DFT results

| compound | symmetry | case | functional | lowest Γ-point phonon frequency excluding acoustic modes (imaginary reported as negative) [cm-1] |
|---|---|---|---|---|
| FePSe | Pmn21 | - | DFT-r2SCAN | 156.0 |
| Cr3Ge | Pm-3n | -1.5% biaxial strain in the (111) plane | DFT-HSE06 | 163.0 |